Simulation summary

RPBE//rev-vdW-DF2 predicts that Rh(hfac)(CO)2 adsorbed on Rh(111) precovered with 5.7 NH per nm² (1.57 nm² cell, hfac: hexafluoroacetylacetonate) (remark: the same calculation in rev-vdW-DF2 missed its lab check on clean surfaces) has a ΔE_ads (negative for stable adsorption) of -0.45 eV and a weakening of adsorption relative to the clean surface (positive if weaker) of -0.04 eV. r2SCAN with HSE06 band edges gives a titanium dopant on a zinc site in Zn3MgSe4 in P-43m, No. 215 (chemically ordered alloy, elemental reservoirs (Δμ_i = 0 for all species)) (remark: not checked against measurements) a defect formation energy at mid-gap of -0.28 eV and an equilibrium charge state for a mid-gap Fermi level of 1 e. optB88-vdW//rev-vdW-DF2 predicts that the reaction SiH2Cl2* → SiHCl2* + H* on Si-terminated PtSi(011) (axes b < a < c) precovered with 3.8 CH3 per nm² (in-plane cell area 1.58 nm²) (remark: the same calculation in rev-vdW-DF2 missed its lab check on clean surfaces' barriers) has an energy barrier for the surface reaction from the adsorbed initial state of 0.29 eV, a reverse activation barrier from the separately adsorbed products of 1.52 eV, a transition-state energy referenced to the vapour-phase reactant of -0.24 eV and a change in transition-state energy from the clean surface, with both energies relative to the gas of -0.17 eV. rev-vdW-DF2 gives the band of the bend of OH bonded to two Hf (the lower in wavenumber of 2 such; 2 modes per cell) at the reacting site before the step O-H* + Si(nPr)Cl3 → O-Si(nPr)Cl2* + HCl on hydroxyl-terminated monoclinic HfO2(-111) with 2.3 terminal and 2.3 bridged OH per nm² (in-plane cell area of 1.3 nm²) (remark: such values missed their lab check in r2SCAN+rVV10) an intensity-weighted band centre (harmonic) of 939 cm⁻¹. one-shot HSE06 on r2SCAN+rVV10 orbitals and geometries gives a substrate-free Hf0.5Zr0.5O2 film with a thickness of 5 cation layers, cut parallel to the (111) plane of the polar Pca21 crystal (P ∥ c, alt. Hf/Zr planes, O swapped for 2 F on both sides, 4× per side per 45 Å²) (remark: not checked against measurements; includes the effect of the field from its faces' net charge) an excess energy normalised to surface area, averaged over both sides, taking the crystal and free HF and H2O at 0 K as zero of -1.032 J m⁻², an energy measured from bulk monoclinic (P21/c) and reservoirs of free HF and H2O at 0 K of -226.2 meV per cation and a ΔE_rxn per O exchanged for 2 F (clean-slab reference, HF consumed, H2O formed, negative if favored) of -1.648 eV. DD-r2SCAN predicts that the nitrogen interstitial in 3C-SiC (net spin moment: 1 μB for charge +2, 0 μB for charge +1) (remark: the spin is unsure; a lower electronic state was found; such values missed their lab check) has a spectral width of the emission at T = 0 K (e⁻ capture, initial q = +2) of 0.47 eV. PBEsol ΔSCF on r2SCAN+rVV10 geometries gives a Hf atom (bonded to 4 N, and to O of the surface) of intact adsorbed Hf(NMe2)4 on bare bixbyite In2O3(111) (coverage 0.56 per nm²) (remark: its lab check passed, but had no case like this; its calibration, in a metal, may not carry over; less sure for a transition metal in a compound) a Hf 4f7/2 binding energy (referenced to the vacuum level of the adsorbate-free surface, calibrated to one measured line) of 20.64 eV. HSE06 predicts that interstitial Co in InAlP2 in P-4m2 (remark: a lower state may be missing; this method missed its lab check on levels) has a 300 K emission peak width (FWHM) for capture of a VBM hole by the 0 charge state of 0.30 eV. HSE06 + one-dimensional multiphonon theory gives Cr on Ti's site in anatase TiO2 in I41/amd (net spin 2 μB at charge 0 and 3 μB at charge -1) (remark: the carrier changes its orbital on the way; other routes probably dominate; such values missed their lab check badly, and real capture can be far faster) a direct NMP electron capture cross section, 300 K, charge state 0 of 2.1e-20 cm², a direct NMP electron capture cross section, 150 K, charge state 0 of 2e-20 cm², a direct NMP electron capture cross section, 450 K, charge state 0 of 2.6e-20 cm², a C_n (300 K, direct multiphonon capture, defect charge q = 0 before capture) of 2.6e-13 cm³/s and a thermal activation energy of σ_n near 300 K, electron capture at q = 0 of 0.01 eV. r²SCAN predicts that a self-supporting film (orientation (111), thickness 1.09 nm) of ScAl2 in Fd-3m, No. 227 (slab of 9 atomic planes cleaved to leave Al 1.64 Å above the underlying Sc plane on each face, conduction along [10-1] at 300 K) (remark: not checked against measurements) has a ballistic electrical conductance per unit transverse length of 7.64 G₀/nm, a ballistic conductance normalised to cross-sectional area of 0.543 ×10¹⁵ S/m², a ballistic conductance per unit area relative to bulk of 0.997 and a (σ/τ)/(σ/τ)_bulk at equal constant τ of 0.963. PBEsol gives TaSi2 in P6222 (C40 structure, in shear on (11-20) along [0001], other stresses relaxed) (remark: not checked against measurements) a critical engineering shear strain at the stress peak of 20.1 %. r2SCAN+rVV10 predicts that the band of the Si-O stretch of O bonded to Hf and Si (mixed with the Hf-O stretch of O bonded to Hf and Si; one mode per cell) at the reacting site after the step O-Hf(C5H5)(NMe2)(OH)* + H2O → O-Hf(C5H5)(OH)2* + HNMe2 (earlier: HfCp(NMe2)3 binds at O-H and loses NMe2 as HNMe2, then H2O replaces the grafted group's NMe2 with OH, releasing HNMe2) on (101)-oriented alpha-cristobalite SiO2 with 4.9 Q3 Si-OH surface sites per nm² (in-plane cell area of 1.6 nm²) (remark: not checked against measurements; the product may have lower forms) has an infrared intensity I_⊥ (per cell, field perpendicular to the surface plane) of 270 km/mol. r2SCAN+rVV10//rev-vdW-DF2 predicts that the reaction CN* → C* + N* on Al/Co-terminated CoAl(110) precovered with 4.4 N per nm² (in-plane cell area 0.91 nm²) (remark: the same calculation in rev-vdW-DF2 missed its lab check on clean surfaces' barriers; the program warned about an electronic state; the layer rearranges into a higher form than its reference, and a lower one may exist; the surface itself rearranges; the energy of spin polarization is rev-vdW-DF2's; the slab's lower magnetic state isn't used) has a reverse activation barrier from the separately adsorbed products of 1.44 eV. RPBE on r2SCAN geometries predicts that beryllium on a platinum site at a coherent twin boundary (CTB) on (111) in Pt in Fm-3m, No. 225 (remark: not checked against measurements) has an E_seg at the site nearest the fault plane, negative for binding of 0.038 eV and an E_seg at the most stable site near the fault, negative for binding of -0.022 eV. HSE06 on r2SCAN geometries gives an In atom (bonded to 5 O at 2.08 to 2.27 Å) in a-InGaO (In:Ga = 2:1) (pristine structure from quench run 7) (remark: such values missed their lab check, which had only other elements; a learned potential made the glass) a ¹¹⁵In NQCC (C_Q) of -148 MHz. rev-vdW-DF2 predicts that H loss from SiH3Cl* to give SiH2Cl* and H* on the Si-terminated (112) facet of tetragonal-phase MoSi2 already carrying 16.9 F adatoms per nm² (in-plane cell area 1.24 nm²) (remark: this method missed its lab check on clean surfaces' barriers; the surface itself rearranges; the layer has a lower arrangement that the search missed; the layer rearranges into a higher form than its reference, and a lower one may exist; may include a further rebuilding of the surface) has an energy barrier for the surface reaction from the adsorbed initial state of 1.84 eV. PBEsol on HSE06 geometries gives a hafnium dopant on an aluminum site next to the nitrogen self-interstitial in w-AlN (charge +1, spin 1/2, about C1 symmetry, nucleus: Al with 4 N at 1.86 to 1.93 Å, 2.35 Å from the atom with the most spin) an aluminum-27 nuclear quadrupole coupling eQV_zz/h of 12.6 MHz and a Voronoi spin population of the atom of 0.022 electrons. PBEsol on r2SCAN geometries gives hafnium diffusion via vacancies in MoC in P-6m2, No. 187 (substituting for Mo, as a complex with a vacant Mo site) (remark: not checked against measurements; activation energies built on it missed their lab check) an E_m in the (001) plane of 3.17 eV, an upper bound on the 3D migration barrier of 3.23 eV and a highest transition-state energy among the impurity hops, referenced to the ground-state impurity–vacancy complex of 1.78 eV. LDA predicts that GaN in the flat-layer P6_3/mmc-type hexagonal structure (planarity imposed), with Zn on 37.5% and Mo on 12.5% of cation sites (unstressed, disorder represented by a single Ga24Zn18Mo6N48 quasirandom cell) (remark: not checked against measurements; a structure has almost no gap, so the k-mesh may be too coarse; an electronic state is unsure) has an energy relative to the wurtzite phase of 203.5 meV per formula unit. r²SCAN predicts that F solute at the fcc Ir Σ3 (112)[1-10] STGB (1.38 solute atoms/nm²) (remark: this method missed its lab check) has an energy change on moving the solute from its most stable bulk Ir site to the most stable segregation site (negative if bound) of -1.45 eV. r²SCAN predicts that Ge_Ta substitutional defect in amorphous Cu50Ta50 (unweighted average over sites) (remark: a learned potential made the glass) has an electrons lost by Ge according to Bader charge analysis of -0.72 e, a V_B(Ge) of 17.5 Å3, a local moment on the Ge atom of 0 μB and a nearest-neighbour distance from Ge of 2.49 Å. r2SCAN+rVV10 gives the band of the Hf-Cl stretch of Cl bonded to Hf (one mode per cell) at the reacting site after the step HfCl4 → HfCl3* + Cl* on GaN(10-10), clean surface (in-plane cell area of 1.0 nm²) (remark: the product may have lower forms; less sure, as it couples to atoms that were held) a harm. freq. of 397 cm⁻¹. r2SCAN+rVV10 gives ZB AlN containing 8.33% boron and 8.33% yttrium (cation basis) (unstressed, disorder represented by a single Al40B4Y4N48 quasirandom cell) an effective coordination number (ECN) of N of 3.6 and an average bond distance of N to its bonded neighbors of 1.864 Å. r2SCAN on HSE06 geometries gives an oxygen dopant on a phosphorus site next to a sulfur dopant on a phosphorus site in zinc-blende InP (+1 charge state, S = 1/2, symmetry close to Cs) (remark: this charge is never the stable one) a net spin magnetization summed over all In sites of 0.45 electrons, a net spin magnetization summed over all O sites of 0.10 electrons, a net spin magnetization summed over all P sites of 0.42 electrons and a net spin magnetization summed over all S sites of 0.03 electrons.